clean Si(001)-(2×1) surface, reaction SiH4(g) → SiH3* + H* (dissociative adsorption) at neighbouring atoms of two dimers in one row (bare Si and bare Si), 2.36 nm² cell by r2SCAN+rVV10 (remark: not checked against measurements) → adsorption energy before reaction (negative if bound) -0.43 eV
zinc blende GaP [F-43m], interstitial O, charge -2, no free-carrier scattering by r2SCAN + T-matrix and Boltzmann transport (remark: this method missed its lab check on dopants that give free carriers; the defect's scattering is probably a little low) → threshold defect concentration (lowering the lattice thermal conductivity at 300 K by 10%) 3e+18 cm⁻³, threshold defect concentration (lowering the lattice thermal conductivity at 300 K by 50%) 4.6e+19 cm⁻³
hexagonal BN, Fe atom occupying a B lattice site by HSE06 hybrid DFT (remark: a charge may not be stable; this method missed its lab check) → lowest stable charge -2 e
OH⁻-induced splitting of Si(CH3)3-NHSiH3 (SiCN model cluster) at its Si–N bond under aqueous conditions, 3 further explicit waters, etchant at 1 mol/L, associative path by ωB97M-V/C-PCM//B3LYP-D4 (remark: this method missed its lab check; ωB97M-V's Si-N barriers are far below those from measured etch rates) → Gibbs energy barrier at 25 °C (largest rise from the reactants or any minimum reached first) 95.0 kJ/mol, log10 of the Eyring rate per bond in s⁻¹ (25 °C, 1 mol/L of etchant) -3.9
amorphous In-Ga-Zn-O (In:Ga:Zn = 3:1:2), In atom (bonded to 6 O; 3.50 Å from the defect) at interstitial H (charge -1; as H on metal; nearest metals Ga at 1.7 Å, In at 1.9 Å, Zn at 2.2 Å, Ga at 3.0 Å and In at 3.4 Å) by HSE06 on r2SCAN geometries (remark: such values missed their lab check, which had only other elements; a learned potential made the glass; the structure isn't a minimum in HSE06; usually not the lowest form at this charge) → quadrupole coupling C_Q of ¹¹⁵In -179 MHz
β-Ga2O3:Y (C2/m) with [Y] = 1.6×10²¹ cm⁻³ (4.17% of the Ga sites), periodic array of neutral dopants, site beside 6 O, at the undoped r2SCAN lattice, site symmetry m, no spin-orbit coupling by HSE06 on r2SCAN geometries (remark: this method missed its lab check) → calculated change in the band gap on doping (between the host-like band edges) 0.161 eV
Ru [P63/mmc], freestanding (0001) thin film (t = 1.49 nm), 7 atomic layers, 300 K, current along [1-100] by PBEsol on rescaled r2SCAN geometries (remark: not checked against measurements) → ballistic conductance per width (Fermi level shifted by -0.2 eV) 29.3 G₀/nm, ballistic conductance per width (Fermi level shifted by -0.1 eV) 31.2 G₀/nm, ballistic conductance per width (Fermi level shifted by +0.1 eV) 29.3 G₀/nm, ballistic conductance per width (Fermi level shifted by +0.2 eV) 29.3 G₀/nm
monoclinic HfO2 [P21/c], Tc atom occupying a Hf lattice site, net spin 1 μB at charge +2 and 2 μB at charge +1 by HISS (remark: such values missed their lab check) → vertical emission energy if radiative (electron capture at charge +2) 4.32 eV, vertical photoionization energy (electron release from charge +1) 6.44 eV